TaZrTiSe6 (P3m1, No. 156) was studied in r²SCAN+rVV10, where its mass per unit volume equals 6.322 g/cm³, its mean nearest-neighbor separation equals 2.612 Å, its unit-cell parameter a equals 3.609 Å, its c equals 18.48 Å and its average nearest-neighbor distance at the 6-coordinate Zr site equals 2.657 Å.

ZnHg3S2Te2 (Amm2, No. 38) was studied in hybrid DFT (HSE06), where its ΔEf equals -0.3 eV/atom.

InCu2LaO4 (P-3m1, No. 164) (ε_biax = -3% in the (0001) plane) was studied in hybrid DFT (HSE06) (remark: without LO-TO splitting), where its ω_max(Γ) equals 716 cm⁻¹.

MoNb5 (Cmmm, No. 65) was studied in hybrid DFT (HSE06), where its lowest Γ-point phonon frequency excluding acoustic modes (imaginary reported as negative) equals 117.6 cm⁻¹.

PtWS3Se (P3m1, No. 156) was studied in rVV10, where its c33 equals 43.20 GPa, its c44 equals 18.16 GPa and its Poisson's ratio νH in the Hill approximation equals 0.247.

Within DFT (r2SCAN), TiAg2MgSe4 (I-4, No. 82) is found to have a lowest Γ-point phonon frequency excluding acoustic modes (imaginary reported as negative) of 27.02 cm⁻¹, a one-third of the trace of the high-frequency dielectric tensor of 7.314 and a long-wavelength refractive index n∞ averaged over polarisation directions of 2.704.

Mg2Cd2S3Se (Pmm2, No. 25) was studied in hybrid DFT (HSE06), where its calculated electronic band gap equals 2.8 eV.

niobium monoxide (P4/nmm, No. 129) was studied in hybrid DFT (HSE06), where its lowest Γ-point phonon frequency excluding acoustic modes (imaginary reported as negative) equals -206.7 cm⁻¹.